r²SCAN+rVV10 run on Fm-3m Pd(100) on top of I41/amd YSi2(001) finished: work of separation = 5.38 J/m², closest atomic contact across the interface = 2.33 Å, junction contact potential = 0.69 eV
r²SCAN+rVV10 run on P63mc BeO(10-10) on top of P63/mmc Ru(10-10) (remark: this method missed its lab check) finished: high-frequency relative permittivity ε_∞ of the film normal to the interface = 2.95
r²SCAN+rVV10 run on AgMg(110)/polar orthorhombic hafnia-type ZrO2(210) finished: film–substrate separation = 1.65 Å
r²SCAN with HSE06 band edges run on PtGe2 in contact with Si(110) finished: Schottky barrier height for electrons = 0.76 eV, Schottky barrier height for holes = 0.36 eV
r²SCAN+rVV10 run on Ag(001) on AlN(10−10) (wurtzite structure) (remark: this method failed its lab check) finished: work of separation = 1.46 J/m², work of adhesion W_ad (at most 2γ_metal) = 1.46 J/m², Young contact angle θ_Y = 82 deg
HSE06 + spin-orbit coupling run on Al0.625Ga0.375Sb/GaSb on GaSb(001) finished: conduction band offset (GaSb relative to Al0.625Ga0.375Sb) = -0.437 eV, valence band offset (Al0.625Ga0.375Sb relative to GaSb) = -0.275 eV, calculated E_g(Al0.625Ga0.375Sb) = 1.302 eV, calculated E_g(GaSb) = 0.589 eV
r²SCAN+rVV10 with HSE06 band edges run on F-43m GaN(110)/P-3m1 HfS2(0001) heterojunction finished: valence band offset (GaN relative to HfS2) = 0.58 eV, conduction band offset (GaN relative to HfS2) = 1.74 eV
HSE06 + spin-orbit coupling run on In0.125Al0.875As0.375P0.625/In0.3125Al0.6875P on GaAs(001) finished: conduction band offset (In0.3125Al0.6875P relative to In0.125Al0.875As0.375P0.625) = 0.013 eV, valence band offset (In0.125Al0.875As0.375P0.625 relative to In0.3125Al0.6875P) = 0.118 eV, calculated E_g(In0.125Al0.875As0.375P0.625) = 1.955 eV, calculated E_g(In0.3125Al0.6875P) = 2.087 eV
r²SCAN+rVV10 run on Ir(111)/TaN-terminated Ta2N(−12−11) (remark: this method failed its lab check) finished: work of separation = 5.22 J/m², work of adhesion W_ad (at most 2γ_metal) = 5.22 J/m², Young contact angle θ_Y = 37 deg
r²SCAN+rVV10 run on Ag(001) on CuAlO2(01−12) (delafossite structure) finished: film–substrate separation = 2.26 Å
r²SCAN+rVV10 run on Pm-3n Mo3Ga(111) on P-3m1 La2O3(0001) (remark: this method failed a lab check: work of separation) finished: work of separation = 2.71 J/m²
r²SCAN+rVV10 run on P63/mmc Nb4AlC3(0001) on top of Fddd SrN6(011) finished: closest atomic contact across the interface = 2.03 Å, interface dipole potential = 0.58 eV
r²SCAN+rVV10 with HSE06 band edges run on P63/mmc Nb2GaC(0001) deposited on P-3m1 Ge2Sb2Te5(0001) (remark: this method failed a lab check: a barrier's change between two metals on one substrate) finished: Schottky barrier height for electrons = 0.35 eV, Schottky barrier height for holes = -0.02 eV
r²SCAN+rVV10 run on CuPd(110)/β-silicon nitride-type Si3N4(10−10) finished: film–substrate separation = 1.82 Å
r²SCAN with hybrid band edges run on amorphous Al2Mg2O5/4H-SiC gate stack (remark: a learned potential made the glass; this method failed a lab check: barrier for electrons) finished: conduction band offset (Al2Mg2O5 minus 4H-SiC) = 0.59 eV
r²SCAN+rVV10 run on Cmcm LaRh(010) on top of Fm-3m Cs2ZrCl6(110) finished: closest atomic contact across the interface = 2.49 Å, interface dipole potential = -0.76 eV